According to DFT (r2SCAN), a F–H defect pair (F(O)–H(i)) in monoclinic ZrO2 (charge 0, on the O site with 3 Zr at 2.05 to 2.16 Å) has an O Bader charge (one atom, 2.8 Å from the defect center) of -1.36 e, an O Bader charge averaged over 2 atoms located 2.9 Å from the center of the defect of -1.31 e, an O Bader charge (one atom, 3.0 Å from the defect center) of -1.31 e, a Zr Bader charge (one atom, 3.0 Å from the defect center) of 2.61 e, a Zr Bader charge (one atom, 3.1 Å from the defect center) of 2.65 e and an O Bader charge (one atom, 3.2 Å from the defect center) of -1.35 e.
According to r²SCAN on r²SCAN+rVV10 geometries, a surface O atom (bonded to H and 2 Hf; 0.1 Å above the adsorbate-free surface's top heavy atom) beside reacted H2S (split into SH (on Hf) and H (on O)) on bare monoclinic HfO2(-111) (coverage 0.76 per nm²) (remark: other products may be lower) has an O Bader charge (ground state) of -1.32 e and an O Bader charge (core-hole state, incl. hole charge) of -0.82 e.
According to DFT (r2SCAN), an As–Mg defect pair (AsSi–MgSi) in low quartz (SiO2) (charge -1) has an O Bader charge (one atom, 4.5 Å from the defect center) of -1.62 e, a Si Bader charge (one atom, 4.6 Å from the defect center) of 3.23 e and an O Bader charge (one atom, 5.0 Å from the defect center) of -1.62 e.
According to r²SCAN on r²SCAN+rVV10 geometries, a surface O atom (bonded to H and Ga, and to W of the adsorbate; donating an H bond to O; 1.4 Å below the adsorbate-free surface's top heavy atom) beside the adsorbed product of the step O-WF5* + H2O → O-WF4(OH)* + HF (earlier: WF6 binds at O-H and loses F as HF) on amorphous InGaZnO4 surface at a coverage of 6.9 OH per nm² (coverage 0.86 per nm²) (remark: one small patch, and a learned potential made the glass; the surface is metastable, as it has a lower form; the product may have lower forms) has an O Bader charge (ground state) of -1.22 e and an O Bader charge (core-hole state, incl. hole charge) of -0.82 e.
According to r²SCAN on r²SCAN+rVV10 geometries, a surface O atom (bonded to 3 Ru, and to Mo of the adsorbate; level with the adsorbate-free surface's top heavy atom) beside intact adsorbed MoCl5 on (2×2)-O_hcp/Ru(0001) at θ_O = 0.25 (coverage 0.99 per nm²) (remark: at best metastable, as a reacted form is lower) has an O Bader charge (ground state) of -0.97 e and an O Bader charge (core-hole state, incl. hole charge) of -0.70 e.
According to DFT (r2SCAN), Si on La's site in hexagonal La2O3 (P-3m1) (charge +1, atom: O with 5 La at 2.38 to 2.86 Å, 3.6 Å from the defect) has a net Bader charge on O in the ground state of -1.40 e and a Bader charge difference Δq of O (defective minus pristine crystal) of 0.04 e.
According to DFT (r2SCAN), a W–O defect pair (W(In)–O(i)) in bixbyite In2O3 (Ia-3) (charge +1, on the In site with 6 O at 2.13 to 2.23 Å, atom: O with 1 W at 1.93 Å and 3 In at 2.27 to 2.40 Å, 1.9 Å from the defect) has a net Bader charge on O in the ground state of -1.22 e and a Bader charge difference Δq of O (defective minus pristine crystal) of 0.07 e.
According to r²SCAN on r²SCAN+rVV10 geometries, an O atom (bonded to H and C) of intact adsorbed CF3COOH on bare Cu(111) (coverage 1.14 per nm²) has an O Bader charge (ground state) of -1.21 e, an O Bader charge (core-hole state, incl. hole charge) of -0.79 e and an increase in the adsorbate's Bader electron population with the core hole (an overestimate of the charge transfer) of 0.72.
At the r²SCAN on r²SCAN+rVV10 geometries level, an O atom (bonded to C and Hf; accepting an H bond from O; one of 4 alike) of intact adsorbed Hf(OEt)4 on hydroxylated α-Al2O3(0001) surface with 15.3 bridging OH groups per nm² (coverage 0.73 per nm²) shows an O Bader charge (ground state) of -1.23 e, an O Bader charge (core-hole state, incl. hole charge) of -0.72 e, an increase in the adsorbate's Bader electron population with the core hole (an overestimate of the charge transfer) of 0.10 and a spread of initial-state O 1s binding-energy shifts over like sites (maximum minus minimum) of 0.18 eV.
At the DFT (r2SCAN) level, a H–H defect pair (H(i)–H(i)) in β-Ga2O3 (C2/m) (charge 0) shows an O Bader charge (one atom, 2.0 Å from the defect center) of -1.30 e, a Ga Bader charge averaged over 2 atoms located 2.0 Å from the center of the defect of 1.92 e, an O Bader charge averaged over 2 atoms located 2.2 Å from the center of the defect of -1.30 e, an O Bader charge averaged over 2 atoms located 2.3 Å from the center of the defect of -1.31 e, an O Bader charge (one atom, 2.4 Å from the defect center) of -1.29 e and a Ga Bader charge averaged over 3 atoms located 2.8 Å from the center of the defect of 1.99 e.
At the DFT (r2SCAN) level, one O atom captured by the Mo monovacancy in Mo3Si (Pm-3n) (O next to 1 Si and 2 Mo) shows a partial charge on oxygen from Bader analysis of -1.42 e and a QTAIM atomic basin volume of O of 10.3 Å³.
According to r²SCAN on r²SCAN+rVV10 geometries, a surface O atom (bonded to 3 Ti; 0.1 Å below the surface's top heavy atom; one of 8 alike) of O-terminated TiN(111) (1 ML of O on the sites of the next N layer, with H on one third of the O atoms) (remark: an idealized termination) has an O Bader charge (ground state) of -1.21 e and an O Bader charge (core-hole state, incl. hole charge) of -0.80 e.
At the r²SCAN on r²SCAN+rVV10 geometries level, an O atom (in C8H10O2Ru; bonded to C; one of 2 alike) of the adsorbed product of the step Ru(dmbd)(CO)3 → Ru(dmbd)(CO)2* + CO* (dmbd = 2,3-dimethylbutadiene) on uncovered (111) face of platinum (coverage 0.94 per nm²) (remark: the program warned about the relaxation's electronic state; the product may have lower forms) shows an O Bader charge (ground state) of -1.14 e, an O Bader charge (core-hole state, incl. hole charge) of -0.73 e, an increase in the adsorbate's Bader electron population with the core hole (an overestimate of the charge transfer) of 0.84 and a spread of initial-state O 1s binding-energy shifts over like sites (maximum minus minimum) of 0.20 eV.
At the DFT (r2SCAN) level, a Sn–Sn defect pair (SnZn–SnZn) in wurtzite ZnO (charge +2, atom: O with 1 Sn at 2.02 Å and 3 Zn at 2.06 to 2.07 Å, 2.0 Å from the defect) shows a net Bader charge on O in the ground state of -1.27 e and a Bader charge difference Δq of O (defective minus pristine crystal) of 0.00 e.
According to r²SCAN on r²SCAN+rVV10 geometries, an O atom (in C2F3O; bonded to C, and to Si of the surface) of reacted CF3COOH (split into OH (on Si) and C2F3O (on Ni and Si)) on bare (010) surface of NiSi (space group Pnma, b < a and b < c) (coverage 0.89 per nm²) (remark: the thin slab distorts; the surface is metastable, as it has a lower form; other products may be lower) has an O Bader charge (ground state) of -1.37 e, an O Bader charge (core-hole state, incl. hole charge) of -0.84 e and an increase in the adsorbate's Bader electron population with the core hole (an overestimate of the charge transfer) of 0.64.
At the r²SCAN on r²SCAN+rVV10 geometries level, a surface O atom (bonded to Ir, and to C of the adsorbate; 0.9 Å above the adsorbate-free surface's top heavy atom) beside reacted HCHO (split into CHO (on Ir and O) and H (on Ir)) on O-covered Ir(111) (0.25 ML, fcc sites, 2×2) (coverage 0.98 per nm²) (remark: other products may be lower) shows an O Bader charge (ground state) of -1.12 e and an O Bader charge (core-hole state, incl. hole charge) of -0.71 e.
At the r²SCAN on r²SCAN+rVV10 geometries level, an O atom (in C4H8O; bonded to C, and to Si of the surface) of reacted butanal (inserted into a surface Si-Si bond) on Si(100)-(2×1) with the dangling bond of every dimer atom saturated by one Cl (coverage 0.85 per nm²) (remark: other products may be lower) shows an O Bader charge (ground state) of -1.38 e, an O Bader charge (core-hole state, incl. hole charge) of -0.82 e and an increase in the adsorbate's Bader electron population with the core hole (an overestimate of the charge transfer) of 0.32.